When WMo2 (space group P-1) is calculated with DFT (PBEsol), the lowest zone-center optical phonon frequency (negative if imaginary) is 123.3 cm^-1.

When NbWSiN (space group Pmm2) is calculated with DFT (PBEsol), the resistivity ρ at 300 K is 27.4 μΩ·cm.